{"compound": "Ru_Si in ScSi(010) (Sc-terminated, site depth 0.4 Å)", "system": "axes c < a < b", "method": "RPBE on rescaled rev-vdW-DF2 geometries", "remark": "the same calculation in rev-vdW-DF2 missed its lab check on pure metals; reference state: run without spin, though it may be magnetic", "E_seg (vs. equivalent site 5.4 Å deep, negative when this site is preferred) [eV]": -0.19}
{"compound": "non-crystalline TiSi2O6", "system": "one Kr atom, lowest-energy site in one cell, centered 3.21 Å from the nearest atom of the pristine glass, shortest contact Kr–O 3.25 Å", "method": "PBE0-D3(BJ) on r2SCAN+rVV10 geometries", "remark": "not checked against measurements; a learned potential made the glass", "incorporation energy relative to the isolated gas species (negative if bound) [eV]": -0.31}
{"compound": "bare Ru(0001)", "system": "band of the symmetric C-H stretch of CH3 bonded to N (3 modes per cell) at the reacting site after the step Ta(NMe2)5 → Ta(NMe2)4* + NMe2*, 1.0 nm² cell", "method": "PBEsol", "remark": "not checked against measurements; another conformer than in r2SCAN+rVV10; the product may have lower forms", "I_IR per cell (E ⊥ surface) [km/mol]": 140}
{"compound": "otherwise H-passivated (111) surface of Si", "system": "gain peak (mostly the B-H stretch of BH3 bonded to Si; the higher in wavenumber of 2 such) in the infrared difference spectrum (after less before, reacting groups only, field normal to the surface, 20 cm-1 line width) of the step B2H6(g) → BH3* + BH3(g) (at two neighbouring top atoms (bare Si and bare Si)), cell covering 1.2 square nanometres", "method": "r2SCAN+rVV10", "remark": "the product may have lower forms", "harm. freq. [cm-1]": 2450}
{"compound": "α-Al2O3", "space_group": "#167", "system": "defect pair of a zinc-for-aluminum substitution and interstitial hydrogen, total spin moment of 0 μB in the 0 charge state and 1 μB in the -1 charge state, with a metastable structure in the -1 charge state", "method": "r²SCAN", "remark": "one charge is never the lowest (negative U); one vibration describes it poorly; from an extrapolated curve; such values missed their lab check", "Huang-Rhys parameter for charge state -1, from the relaxed geometry of charge state 0": 64}
{"compound": "near-interface Si_Al in an a-Al2O3/a-SiO2 stack", "system": "4.9 Å from interface 2 in a-Al2O3, coordinated by 5 O", "method": "HSE06", "remark": "one site in one model; includes a wider rearrangement of the stack; this method missed its lab check", "disproportionation energy U_eff for 2 D^q → D^(q+1) + D^(q−1), q = +1 [eV]": 5.12}
{"compound": "CaTiO3 perovskite with 2 Nd on Ca sites and 1 calcium vacancy per 8 f.u.", "system": "lowest-energy supercell configuration found, free of stress, orthorhombic Pmm2, pseudocubic cell edges a ≤ b ≤ c", "method": "PBEsol", "remark": "the same calculation in PBEsol on the r2SCAN+rVV10 structure missed its lab check", "aa component of the electronic dielectric tensor": 5.94, "ε^∞_bb": 6.19, "optical-frequency dielectric constant for E ∥ c": 5.75}
{"compound": "Cl-terminated Ge(111) (one Cl per surface Ge atom)", "system": "etch step (*Ge)3GeCl + F(g) → (*Ge)2GeClF + *Ge• (F• breaking the Ge-Ge back bond), computational cell spanning 1.25 nm² in the surface plane", "method": "r2SCAN+rVV10", "ΔE_ZPE for forming the product from the separated reactants [eV]": 0.04}
{"compound": "the second intermediate in the aqueous oxidation of the Ge-Ge bond of GeH(OH)2-GeH3 (a cluster model of germanium) by H2O2 with HF", "system": "3 further explicit waters, etchant at 1 mol/L, its parts already together, multistep oxidation; at this point: adduct", "method": "B3LYP-D4/C-PCM", "Ge-Ge bond distance (bond to the leaving group) [angstrom]": 2.481, "new-bond length d(Ge–F) [angstrom]": 1.933, "bond angle between the newly attached and departing groups [degrees]": 167}
{"compound": "periclase (MgO)", "system": "bismuth-for-magnesium substitution, 1E20 defects/cc, defect charge +3, free-carrier scattering off", "method": "PBEsol (partly with r2SCAN force constants) + T-matrix and Boltzmann transport", "remark": "the same calculation in r2SCAN missed its lab check on dopants that give free carriers", "average mass-only phonon-defect scattering rate at 2 THz [ns⁻¹]": 18, "average mass-only phonon-defect scattering rate at 3 THz [ns⁻¹]": 720, "average mass-only phonon-defect scattering rate at 4 THz [ns⁻¹]": 130, "average mass-only phonon-defect scattering rate at 6 THz [ns⁻¹]": 42, "average mass-only phonon-defect scattering rate at 8 THz [ns⁻¹]": 25, "average mass-only phonon-defect scattering rate at 12 THz [ns⁻¹]": 20}
{"compound": "amorphous In-Ga-Zn oxide (In:Ga:Zn = 1:3:2)", "system": "Zn atom (bonded to 3 O; to 4 O without the defect; 1.55 Å from the defect) at an O vacancy (charge 0; the missing O was bonded to 2 Ga and 2 Zn; nearest metals Zn at 1.5 Å, Ga at 1.5 Å, Zn at 2.3 Å, Ga at 2.3 Å and Ga at 3.5 Å)", "method": "r²SCAN", "remark": "such values missed their lab check; a learned potential made the glass; the sign means little, as η is near 1", "C_Q (e²qQ/h) of ⁶⁷Zn [MHz]": 19.1, "asymmetry parameter η of the electric field gradient tensor": 0.91}
{"compound": "protonolysis reaction BI(CH3)2(g) + HI(g) → BI2CH3(g) + CH4(g)", "method": "r2SCAN-D4//ωB97X-D3(BJ)", "remark": "the same calculation in ωB97M-V missed its lab check on activation energies", "ΔH‡ (298 K, singlet path, vs. separated reactants) [kJ/mol]": 76.7}
{"compound": "(111) face of TiN with NH filling all positions of the missing next nitrogen layer", "system": "surface N atom (bonded to H and 3 Ti, and to Si of the adsorbate; donating an H bond to I; 0.2 Å above the adsorbate-free surface's top heavy atom; one of 2 alike) beside reacted SiH2I2 (split into SiH2 (on N) and 2 × I (with no bond to the surface)), coverage = 1.08/nm2", "method": "RPBE ΔSCF on r2SCAN+rVV10 geometries", "remark": "its lab check passed, but had no case like this; an idealized termination; other products may be lower", "N 1s BE (vs. E_F, one-point calibration to experiment) [eV]": 397.30, "N 1s core-level shift with respect to the substrate line [eV]": 0.08}
{"compound": "non-crystalline Ga-Zn oxide of metal composition Ga:Zn = 2:1", "system": "O atom (bonded to 3 Ga and 1 Zn; 3.27 Å from the defect) at an O vacancy with one H 2.0 Å away (charge -1; as H on metal; the missing O was bonded to 2 Ga and 2 Zn; the metals nearest to the vacant site are Ga at 1.5 Å, Zn at 1.6 Å, Ga at 2.0 Å, Zn at 2.7 Å and Zn at 2.8 Å)", "method": "r²SCAN", "remark": "not checked against measurements; a learned potential made the glass; metals trap two of the electrons; without the cell's charged background, about 0.2 eV higher per unit of positive charge; with the core hole its sign may differ", "O 1s binding energy shift without final-state effects, relative to the O average in the defect-free film [eV]": 0.05, "initial-state ΔBE(O 1s) vs. the same atom without the defect [eV]": 0.27}
{"compound": "SiMe3(NMe2) adsorbed on bare diamond(100), with symmetric dimers (2×1)", "system": "coverage 0.99 per nm², reacted: split into SiC4H12N (on C) and CH3 (on C), 1 Si-C bond opened", "method": "HSE06-D3//r2SCAN+rVV10", "remark": "the same calculation in r2SCAN+rVV10 missed its lab check; other products may be lower", "reactive adsorption energy E_ads vs. gas-phase adsorbate (more negative = stronger binding) [eV]": -3.63}
{"compound": "InGaZnO4:Sr (R3m, 11.1% substitution on the Zn site, [Sr] = 1.4×10²¹ cm⁻³)", "system": "host crystal with unmixed Ga and Zn layers at its undoped r2SCAN lattice constants, regularly spaced neutral dopants, without spin-orbit effects", "method": "r²SCAN", "remark": "not checked against measurements", "doping-induced valence band edge shift (aligned at the host cores) [eV]": -0.073, "band-unfolding weight of the VBM state [%]": 84, "Sr contribution to the valence band maximum [%]": 0.7, "host-core-aligned shift of the conduction band minimum (CBM) with doping [eV]": 0.081, "spectral weight retained by the conduction band edge [%]": 95, "Sr-projected weight of the conduction-band edge [%]": 0.5}
{"compound": "monoclinic ZrO2", "space_group": "#14", "system": "defect pair of a magnesium-for-zirconium substitution and a niobium-for-zirconium substitution, charge -2, spin 1/2, about C1 symmetry, nucleus: Nb with 7 O at 1.99 to 2.28 Å, part of the defect and with the most spin", "method": "r2SCAN on HSE06 geometries", "remark": "transition-metal guests' couplings missed their lab check; much of the isotropic part may be the PAW potential's error; the PAW potential put a test molecule's isotropic part far off; the orbital term is left out, and may be large; in a test radical the isotropic part was over 25% off the all-electron value", "isotropic HFCC of niobium-93 [MHz]": -257}
{"compound": "gas-phase protolysis Nb((CH3)3CN)(N(CH3)2)3 + CH3CH(CH3)OH → Nb(CH3CH(CH3)O)((CH3)3CN)(N(CH3)2)2 + HN(CH3)2", "method": "transition-state theory with Eckart tunneling on r2SCAN-D4//ωB97X-D3(BJ)", "remark": "the same calculation in ωB97M-V missed its lab check on rates; overstated, as the saddle lies below the reactants", "log10(k_∞/cm³ molecule⁻¹ s⁻¹) at 100 °C": -11.7, "log10(k_∞/cm³ molecule⁻¹ s⁻¹) at 200 °C": -12.6, "log10(k_∞/cm³ molecule⁻¹ s⁻¹) at 300 °C": -13.2, "log10(k_∞/cm³ molecule⁻¹ s⁻¹) at 400 °C": -13.6}
{"compound": "first saddle point along the reaction coordinate for Sc–O cleavage by HF2⁻ in water (Sc2O3 modeled as a Sc(OH)F(H2O)-OSc(OH)2(H2O) cluster)", "system": "3 further explicit waters, etchant at 1 mol/L, a path on which the metal first binds the new group; at this point: Sc-F forms", "method": "B3LYP-D4/C-PCM", "∠(incoming group···central atom–leaving group) [degrees]": 99}
{"compound": "clean (0001) surface of β-Si3N4", "system": "F atom (in C4F5; bonded to C; F-C 1.29 Å; one of 3 alike) of reacted octafluorocyclobutane (split into C4F5 (on N and Si) and 3 × F (on Si)), coverage = 0.67/nm2", "method": "PBEsol ΔSCF on r2SCAN+rVV10 geometries", "remark": "its lab check passed, but had no case like this; the surface is metastable, as it has a lower form; other products may be lower", "F 1s binding energy (referenced to the vacuum level of the adsorbate-free surface, calibrated to one measured line) [eV]": 693.88}
{"compound": "[Cd(C6H4O2)2(H2O)2]²⁻ dianion in the aqueous phase", "system": "distorted trigonal bipyramidal, singlet, ligand bound by 3 phenolic O; ligand, in any protonation state: catecholate", "method": "ωB97M-V/SMD//B3LYP-D4 with no outer waters", "lowest Wiberg bond order from Cd to the ligand's phenolic O": 0.16, "highest Wiberg bond order from Cd to the ligand's phenolic O": 0.18, "WBI(Cd–OH₂)": 0.08}
{"compound": "fluorine at the coincidence interface joining Mo(110) to a graphene bilayer", "system": "1 solute atom/1.12 nm², supercell matching 16:22 surface cells, rotation θ = 6.2°, ε(graphene) = -0.1%, -2.6%", "method": "r2SCAN+rVV10", "remark": "the same calculation in r2SCAN missed its lab check; an idealized interface, with no sites tried inside the graphene", "change in ideal cleavage energy per impurity atom with the impurity staying on graphene (Rice–Wang, negative if weakening) [eV]": 1.78, "change in the ideal work of separation per unit area, solute on the graphene side of the fracture [J m⁻²]": 0.26}
{"compound": "missing Si atom close to the SiO2/Si(111) heterointerface", "system": "4.0 Å into the Si from interface 1, Si coordination 4", "method": "HSE06", "remark": "one site in one model; one charge is only metastable; a nearby site is lower; a lower state of another sort isn't counted; this method missed its lab check", "E_t − E_v (+1/0), a-SiO2 [eV]": 3.34, "separation between the amorphous SiO2 conduction-band edge and the +1/0 trap level, E_C − E_t [eV]": 4.13, "-1/-2 trap level above the silicon valence band edge [eV]": 1.15, "E_CBM(Si) − ε(-1/-2) [eV]": -0.02, "E_t − E_v (-1/-2), a-SiO2 [eV]": 4.65, "separation between the amorphous SiO2 conduction-band edge and the -1/-2 trap level, E_C − E_t [eV]": 2.83}
{"compound": "amorphous In-Ga-Zn-O (In:Ga:Zn = 1:2:1)", "system": "O atom (bonded to 1 In, 2 Ga and 1 Zn at 1.91 to 2.44 Å), pristine, quenched model 6", "method": "LAK on r2SCAN geometries", "remark": "such values missed their lab check; a learned potential made the glass", "¹⁷O QCC (C_Q) [MHz]": -3.63}